{"compound": "GaAl3PSb2As", "space_group": "Pm", "method": "PBE+D4", "hole mass (harmonic mean over directions) [m_e]": 0.174, "energy of mixing from GaAl3PSb3 and GaAl3PAs3 in the Amm2 structure [meV/atom]": 21.68}
{"compound": "gadolinium nitride (001)", "space_group": "Fm-3m", "system": "4.9-Å-thick slab", "method": "LDA", "magnetic moment [μB/atom]": 3.5}
{"compound": "WMo2S6", "space_group": "Cm", "system": "2D sheet, 2L", "method": "LDA", "remark": "doubtful", "electron affinity [eV]": 4.4}
{"compound": "MgAg (110)", "space_group": "Pm-3m", "system": "11.4-Å-thick slab", "method": "LDA", "surface energy [J/m2]": 1.1}